Computed values

| Crystal | Symmetry | Case | Theory | Result |
|---|---|---|---|---|
| CPt32Tc8 | R-3m | spin-restricted | r²SCAN | ρ 19.19 g cm⁻³; E_coh 5.89 eV atom⁻¹; electronic DOS g(E_F) 1.366 per eV per atom |
| Ca2FN | Pmmn | - | HSE06 | volume 15.6 Å³ per atom |